DFT results

LaCuAuSi2 (I-4m2); r2SCAN; Vzz at the La nucleus 1.17 ×10²¹ V/m²; size of the La NMR quadrupolar coupling CQ 5.82 MHz; highest ν_NQR(La) 1.25 MHz
CsKAuH3 (P6_3/mmc); r2SCAN; Vzz at the Au nucleus 95.0 ×10²¹ V/m²; EFG asymmetry (Au) 0.00; size of the Au NMR quadrupolar coupling CQ 1256 MHz; highest ν_NQR(Au) 628 MHz